DFT results

According to HSE06, the (010) face of HfZrW₂C₄ [C2/m] (7.9 Å thick film) has a computed VBM–CBM gap of 0.00 eV. At the PBEsol level, MgTl₂SiSe₄ [I4̄2m] shows an orientationally averaged effective hole mass (harmonic average) of 0.507 m_0, a modulus of rigidity (Hill average) of 13.08 GPa, an E_VRH of 34.46 GPa, a stiffness matrix element C11 of 47.45 GPa, a stiffness matrix element C12 of 19.66 GPa and a stiffness matrix element C13 of 18.65 GPa. At the rSCAN level, Nb₂SC MAX phase shows a N(E) within ~0.4 eV of EF of 0.430 states/eV per atom. According to PET-OMAD-S (machine-learned potential), Pt_Pd (site 2 of 3) in IrPd₅ [P6̄m2] (1 in every 45 substituted) has a substitution energy of -0.10 eV.